Calculated properties

With PBE+U linear response, Monte Carlo, we obtain for CoO6SbSr2 [P-1] (transition: Néel) a Néel temperature from linear-response theory of 84 K. Experiment gives CoO6SbSr2 (phase not stated) a Néel temperature of 35 K (approximate).

With r2SCAN linear response, Monte Carlo, we obtain for Cu3Fe5S8 [Pmc21] a Néel temperature from linear-response theory of 984 K.

With r2SCAN linear response, Monte Carlo, we obtain for Cl5K2Mn [P4/mmm] a Néel temperature from linear-response theory of 97 K.

With r2SCAN linear response, Monte Carlo, we obtain for CsFeO2 [I-42d] (transition: Néel) a Néel temperature from linear-response theory of 1054 K.

Calculations on CoO2 [I-42d] with r2SCAN linear response, Monte Carlo yield a Néel temperature from linear-response theory of 1744 K.

Calculations on Sr3Ni2O5Cl2 [I4/mmm] with r2SCAN linear response, Monte Carlo yield a Néel temperature from linear-response theory of 123 K.

Calculations on Cr3Rb2S4 [Cm] (transition: Néel) with PBE+U linear response, Monte Carlo yield a Néel temperature from linear-response theory of 137 K.

Calculations on AsIrV [Pnma] with r2SCAN linear response, Monte Carlo yield a Néel temperature from linear-response theory of 613 K.